{"formula": "Sr2Cu2MgO2Se2", "sg": "No. 139", "xc": "HSE06", "calculated VBM–CBM gap [eV]": 2.40}
{"formula": "K3BiAs6Se12", "sg": "No. 147", "xc": "r2SCAN", "calculated VBM–CBM gap [eV]": 1.76}
{"formula": "ScPt2Al", "sg": "Fm-3m", "xc": "HSE12s", "calculated VBM–CBM gap [eV]": 0.00}
{"formula": "scandium titanium oxide Sc2Ti2O7", "sg": "No. 227", "case": "at a pressure of 4 GPa", "xc": "HSE06", "calculated VBM–CBM gap [eV]": 4.04}
{"formula": "magnesium hexafluorotitanate", "sg": "No. 163", "case": "under uniaxial strain of -1.5% in the [0001] direction", "xc": "HSE06", "calculated VBM–CBM gap [eV]": 7.04}
{"formula": "rubidium gold fluoride RbAuF6", "sg": "No. 148", "case": "(0001) biaxial strain, ε = +1%", "xc": "PBEsol", "calculated VBM–CBM gap [eV]": 2.26}
{"formula": "C18H12N6NiS4", "sg": "No. 2", "case": "at a pressure of 1 GPa", "xc": "HSE06+D3(BJ)", "calculated VBM–CBM gap [eV]": 2.10}
{"formula": "C16H8N2", "sg": "No. 2", "case": "at a pressure of 4 GPa", "xc": "LDA", "calculated VBM–CBM gap [eV]": 1.14}
{"formula": "ZnCoC4N4Se4", "sg": "No. 82", "xc": "GW (G0W0@r2SCAN)", "calculated VBM–CBM gap [eV]": 3.62}
{"formula": "NbW3S7Te", "sg": "No. 156", "xc": "r2SCAN+D3(BJ)", "calculated VBM–CBM gap [eV]": 0.00}
{"formula": "intermetallic Mg2NiCu", "sg": "No. 225", "xc": "LDA", "calculated VBM–CBM gap [eV]": 0.00}
{"formula": "HfTiAg10", "sg": "I4/mmm", "case": "-0.5% uniaxial strain along [001]", "xc": "HSE06", "calculated VBM–CBM gap [eV]": 0.00}
{"formula": "GaAl3BP5", "sg": "No. 160", "xc": "HSE06", "calculated VBM–CBM gap [eV]": 1.88}
{"formula": "HfRh5", "sg": "Cmmm", "case": "+3% biaxial strain in the (100) plane, other dimensions held", "xc": "PBEsol", "calculated VBM–CBM gap [eV]": 0.00}
{"formula": "hafnium silicide Hf7Si", "sg": "No. 139", "xc": "PBEsol", "calculated VBM–CBM gap [eV]": 0.00}
{"formula": "PtSeTe", "sg": "No. 12", "xc": "HSE06", "calculated VBM–CBM gap [eV]": 0.00}
{"formula": "La3Ag2NiGa2Sn", "sg": "Cm", "xc": "HSE06", "calculated VBM–CBM gap [eV]": 0.00}
{"formula": "WNb", "sg": "Cmme", "xc": "PBEsol", "calculated VBM–CBM gap [eV]": 0.00}
{"formula": "intermetallic Li2ThBi2", "sg": "No. 164", "case": "at a pressure of 3 GPa", "xc": "HSE12+SOC", "remark": "doubtful: the gap is so narrow that the bands may be crossed or inverted", "calculated VBM–CBM gap [eV]": 0.05}
{"formula": "Pb2Hf7O16", "sg": "R-3", "xc": "MN12-SX", "calculated VBM–CBM gap [eV]": 4.50}
{"formula": "PbGe4SiN8", "sg": "I-4", "case": "+1.6% uniaxial strain along [001], other dimensions held", "xc": "TASK", "calculated VBM–CBM gap [eV]": 1.98}
{"formula": "BiSbS4", "sg": "No. 1", "case": "P1 configuration, 50% heteroatomic pairs", "xc": "evGW@r2SCAN", "remark": "doubtful: the step to a band edge, which was taken from another method's bands, may not hold here", "calculated VBM–CBM gap [eV]": 1.31}
{"formula": "Sc10CoRu", "sg": "P-1", "xc": "r2SCAN", "calculated VBM–CBM gap [eV]": 0.00}
{"formula": "Rb3MnH6", "sg": "Fm-3m", "xc": "r2SCAN+SOC", "calculated VBM–CBM gap [eV]": 0.00}